Simulation summary

The reaction O-H* + Ru(EtCp)2 → O-Ru(EtCp)* + EtCpH (Ru(EtCp)2 = bis(ethylcyclopentadienyl)ruthenium) on amorphous HfO2 surface bearing 6.7 OH groups per nm² (1.19 nm² surface unit cell, gas-phase pressure of 10 Pa) was studied in transition-state theory on r²SCAN+rVV10 (remark: this method missed its lab check on sticking probabilities; crowded by its periodic images; one patch of a glass that a learned potential made), where its log10 of the site-normalized net reaction rate in s⁻¹ at 150 °C, with competing channels neglected equals -13.1, its log10 of the site-normalized net reaction rate in s⁻¹ at 250 °C, with competing channels neglected equals -8.9, its log10 of the site-normalized net reaction rate in s⁻¹ at 350 °C, with competing channels neglected equals -7.6 and its log10 of the site-normalized net reaction rate in s⁻¹ at 450 °C, with competing channels neglected equals -6.8.